First-principles data

hafnium telluride (Hf₃Te₂) (space group I4/mmm, no. 139), substitutional Mo on the Hf site (Mo_{Hf}) (13-fold site), 1 in 15 by r²SCAN+D3(BJ) → substitution energy 1.47 eV
lanthanum yttrium selenide (La₄YSe₅) (space group I4/mmm, no. 139), substitutional Te on the Se site (Te_{Se}) (next to 6 La), 1 in 25 by r²SCAN+SOC → substitution energy 1.13 eV
InAl₃B₂As₆ (space group P1, no. 1), substitutional Ga on the B site (Ga_{B}) (site 1 of 2), 1 in 8 by DFT-HSE06 (remark: doubtful: it includes the strain energy of another functional's geometry) → substitution energy -2.47 eV
CaGa₂As₂O₇ (space group R32, no. 155), substitutional N on the O site (N_{O}) (2-fold site), 1 in 21 by r²SCAN+rVV10 → substitution energy 4.69 eV